[HSE06] BeGeAs2 (I-42d): electron effective mass m* = 0.31 m₀
[optPBE-vdW] TlMgO₆I (P312, trigonal): electron effective mass m* = 0.21 m₀
[SCAN] Ge₂SeTe (Pmc2₁, orthorhombic): electron effective mass m* = 0.22 m₀
[PBEsol] GaAl₃Cu₄Te₈ (C2, monoclinic): electron effective mass m* = 0.11 m₀
[r2SCAN] Nb3Ni5Sb5 (C2): electron effective mass m* = 0.81 m₀
[rVV10] MoCu₂Se₄ (I4̄2m, tetragonal), sheet, number of layers: 1: electron effective mass m* = 1.15 m₀
[PBEsol] NaRbTeBr₆ (P312, trigonal): electron effective mass m* = 1.43 m₀
[LDA] Ga₂Te₅ (Cmc2₁, orthorhombic) (remark: doubtful): electron effective mass m* = 0.32 m₀
[r2SCAN] Al₂CaTe₄ (I422, tetragonal): electron effective mass m* = 0.30 m₀
[r2SCAN] Sn₂CdPbSe₄ (C2/m, monoclinic): electron effective mass m* = 0.18 m₀
[HSEsol] Ga2Ti2O7 (P21/c) (remark: doubtful): electron effective mass m* = 2.88 m₀
[PBEsol] Ga₃InPb₂O₈ (R3̄m, rhombohedral): electron effective mass m* = 0.88 m₀
[SCAN+rVV10] WMoS2Te2 (P2/m) (remark: doubtful): electron effective mass m* = 0.65 m₀
[r2SCAN] AlMg₂NaS₄ (I4̄2m, tetragonal): electron effective mass m* = 0.29 m₀
[optB88-vdW] RbCsBr₂F₂ (I4mm, tetragonal): electron effective mass m* = 1.18 m₀
[r2SCAN] ZnRbI₃ (C2/m, monoclinic): electron effective mass m* = 0.39 m₀
[PBEsol] CdZn4S2Se3 (Imm2): electron effective mass m* = 0.11 m₀
[r2SCAN] Th₄N₂Bi₂SO (C222, orthorhombic): electron effective mass m* = 0.32 m₀
[HSE06] Al₂InAsSb₂ (Imm2, orthorhombic): electron effective mass m* = 0.09 m₀
[r²SCAN+D3(BJ)] CuY₃O₆ (P1̄, triclinic): electron effective mass m* = 1.91 m₀
[r2SCAN] CaSrNF (R3m, rhombohedral): electron effective mass m* = 0.42 m₀
[PBEsol] KLi2Sb (Pmmn): electron effective mass m* = 0.25 m₀
[PBEsol+D3(BJ)] Bi₄STeSe₄ (Cm, monoclinic): electron effective mass m* = 0.17 m₀
[r2SCAN] Al₄Se₅S (Cm, monoclinic): electron effective mass m* = 0.38 m₀